Q: What does PBE give for Ir2CoNi5Si8 in Pm, no. 6 (P = 3 GPa)?
A: The average volume per atom is 12.6 A^3/atom.